First-principles data

DD-RSH-CAM predicts that wolframite-type GaTaO₄ (+0.5% axial strain in the [100] direction) has a calculated smallest direct gap of 6.612 eV.
LAK predicts that tetragonal ScGa₃Al₂N₆ (P-4m2) has a calculated smallest direct gap of 3.298 eV.
HSE06 predicts that rhombohedral LiNbS₃ (R3c) has a calculated smallest direct gap of 1.715 eV.
r2SCAN0 predicts that rhombohedral YInSe₂ (R-3m) has a calculated smallest direct gap of 3.116 eV.